Computed values

With HSE, we obtain for BGa₃InNP₄ (space group #8) a calculated electronic band gap of 0.85 eV.
Calculations on TaW5 (space group Cmmm) (at 6 GPa) with HSE yield a calculated electronic band gap of 0.00 eV.
Calculations on WTa₂V₃C₃ (tungsten tantalum vanadium carbide) (space group #156) with optPBE-vdW yield a calculated electronic band gap of 0.00 eV.
Calculations on GeO₈SiZr₂ (space group #119) with rVV10 yield a calculated electronic band gap of 4.42 eV.
Calculations on BaCu₄As₂ (barium copper arsenide) (space group #65) (at 5 GPa) with r2SCAN+SOC yield a calculated electronic band gap of 0.00 eV.
Calculations on Sr₂Bi₂S₅ (strontium bismuth sulfide) (space group #12) with DSH yield a calculated electronic band gap of 2.33 eV.
With GW (G0W0 from r2SCAN), we obtain for PbCd₂Te₃ (lead cadmium telluride) (space group #31) a calculated electronic band gap of 1.82 eV.
Calculations on intermetallic YNiMnZn (space group #160) with HSE yield a calculated electronic band gap of 0.00 eV.
In the lab, Cd0.75Hg0.25Te (alloy, F-43m) shows an optical gap of 1.15 eV (film, electrodeposited as x = 0.72, annealed at 300 C with Hg loss, optical absorption). Calculations on Cd3HgTe4 (space group R3m) (at 2 GPa) with HSE12 yield a calculated electronic band gap of 1.33 eV.
Calculations on Hf₂NbSe₂Te₄ (space group #156) with v2-sregTM yield a calculated electronic band gap of 0.00 eV.
With HSE, we obtain for MgScCu (space group I4mm) a calculated electronic band gap of 0.00 eV.
Calculations on KRbLaYTe4 (space group P2/m) (-1.6% biaxial strain in the (001) plane) with r²SCAN yield a calculated electronic band gap of 1.71 eV.